First-principles data

When Cu₂Ti₂Si₂AsP [P4mm, #99] is calculated with AM05, the calculated Eg is 0.00 eV.
When SbAsTeSe₂ [Cm, #8] is calculated with LDA, the calculated Eg is 0.34 eV.
When GaIrFeTi [F4̄3m, #216] is calculated with AM05, the calculated Eg is 0.00 eV.
We ran DD-RSH-CAM on Y2In2Se5S [Cm] and found that its calculated Eg is 1.51 eV.
When unstrained PtSb2 (pyrite, Pa-3) is measured, the band gap is 0.11 eV. We ran LDA on pyrite-type PtSb2 [Pa-3] (-2.25% biaxial strain in the (001) plane) and found that its calculated Eg is 0.00 eV.
We ran TASK on ZrNaRbF₆ [P312, #149] and found that its calculated Eg is 8.85 eV.
When Pd₂YGe₂ [I4/mmm, #139] is calculated with HSE06, the calculated Eg is 0.00 eV.
We ran RS-DDH on CAl₄Cl₆O [R3m, #160] and found that its calculated Eg is 4.42 eV.
We ran HSE06 on Mo₄HfSe₉Te [P3m1, #156] and found that its calculated Eg is 0.00 eV.
When Ag₅BrI₄ [I4/mmm, #139] (-1% biaxial strain in the (110) plane) is calculated with HLE17, the calculated Eg is 2.15 eV.
We ran evGW0@r2SCAN on Zn₂HgCdTe₄ [P4̄2m, #111] and found that its calculated Eg is 1.33 eV.
When ZnTi₃N₂ [P6₃/mmc, #194] is calculated with LDA, the calculated Eg is 0.00 eV.
We ran HSE06 on CuCs₂Cl [Cmcm, #63] and found that its calculated Eg is 0.00 eV.
When GaIn₅Sb₆ [P4̄m2, #115] is calculated with B3PW91 (remark: doubtful: the run may have ended in a false, metastable or unconverged electronic or spin state), the calculated Eg is 0.24 eV.
We ran HSE06 on WTaCN [Pmm2, #25] and found that its calculated Eg is 0.00 eV.
We ran HSE06 on Pb₂Zn₄Se₄TeS [Cm, #8] and found that its calculated Eg is 2.00 eV.
We ran LDA on CsKLa2O4 [P-6m2] and found that its calculated Eg is 3.03 eV.
When AlAgTa [I4mm, #107] (on the lattice of TaPtAl) is calculated with PBEsol, the calculated Eg is 0.00 eV.
We ran HSE06 on LaHfIr2 [P4/mmm] and found that its calculated Eg is 0.00 eV.
We ran HISS on HfTe [Pnma] and found that its calculated Eg is 0.00 eV.
We ran HSE06 on HgCd₂S₂Te [P3m1, #156] and found that its calculated Eg is 0.20 eV.
When Au₉Pt₂Ni [C2/m, #12] is calculated with LDA, the calculated Eg is 0.00 eV.
When InGa2AlSb4 [Cm] is calculated with DD-r2SCANH, the calculated Eg is 0.89 eV.
We ran PBE0-1/3+SOC on Zn₂LiNaK₂O₄ [Cm, #8] and found that its calculated Eg is 4.84 eV.